## Ir(110) contact to single-layer WS2
r²SCAN+rVV10 results
change in vacuum level upon adsorption of the 2D material: -0.267 eV

## monolayer BiOBr on 1T-TaS2
r²SCAN+rVV10 results
change in vacuum level upon adsorption of the 2D material: -0.061 eV

## monolayer antimonene on Tl(0001)
r²SCAN+rVV10 results
change in vacuum level upon adsorption of the 2D material: 0.484 eV

## Rh(110) contact to single-layer MoSe2
r²SCAN+rVV10 results
change in vacuum level upon adsorption of the 2D material: -0.009 eV

## Sb(0001) contact to single-layer ZrS2
r²SCAN+rVV10 results
change in vacuum level upon adsorption of the 2D material: 1.205 eV

## CoSi2(111) contact to single-layer SnS2
r²SCAN+rVV10 results
change in vacuum level upon adsorption of the 2D material: -0.310 eV

## monolayer MoSSe (S side down) on Al(110)
r²SCAN+rVV10 results
change in vacuum level upon adsorption of the 2D material: 0.004 eV

## monolayer WS2 on Al(110)
r²SCAN+rVV10 results
change in vacuum level upon adsorption of the 2D material: 0.163 eV

## monolayer BiOCl on TaSe2
r²SCAN+rVV10 results
change in vacuum level upon adsorption of the 2D material: -0.019 eV

## monolayer MoSSe (S side down) on Mg(0001)
r²SCAN+rVV10 results
change in vacuum level upon adsorption of the 2D material: 0.122 eV

## Rh(110) contact to single-layer HfS2
r²SCAN+rVV10 results
remark: the sheet didn't stay whole
change in vacuum level upon adsorption of the 2D material: 0.531 eV

## Al(110) contact to single-layer MoSSe (Se side down)
r²SCAN+rVV10 results
change in vacuum level upon adsorption of the 2D material: 0.943 eV